Simulation summary

formula	symmetry	case	theory	remark	result
amorphous SiO2 with 4.1 OH/nm²	-	band of the symmetric C-H stretch of CH2 bonded to C and Si (mixed with the symmetric C-H stretch of CH2 bonded to two C; one mode per cell) at the reacting site after the step O-H* + Si(nPr)Cl3 → O-Si(nPr)Cl2* + HCl, 1.5 nm² cell	r2SCAN+rVV10	such values missed their lab check in r2SCAN+rVV10; one small patch, and a learned potential made the glass; the product may have lower forms	ν̃_harm 2999 1/cm; Morse-corrected vibrational frequency 2870 1/cm; harmonic band position after H → D exchange 2182 1/cm
diamond cubic Si	Fd-3m	N on Si's site next to interstitial O, charge -1, C1 symmetry, local vibrational mode: the 2nd highest of 4	RPBE at r2SCAN's lattice	-	harmonic vibrational frequency (64-site supercell, single k-point) 747 1/cm
beta-Si3N4	-	substitutional carbon impurity at the silicon site complexed with a substitutional magnesium impurity at the silicon site (C_Si–Mg_Si), charge 0, C1 symmetry, local vibrational mode: the highest of 4 found about its light atoms, mainly a stretch of N-C	RPBE at r2SCAN's lattice	further local modes may be missing	ν_harm 1451 1/cm